Calculated properties

When LuAl3 intermetallic [Pm-3m] (at the lattice parameters of ScAl3) is calculated with GGA-PBE, the density of states within about 0.2 eV of the Fermi level is 0.309 states/eV per atom, the mean Fermi velocity is 7.750 10⁵ m/s, the Drude plasma energy (mean over directions) is 6.155 eV and the resistivity times mean free path, ρλ (mean over directions) is 12.73 10⁻¹⁶ Ω m².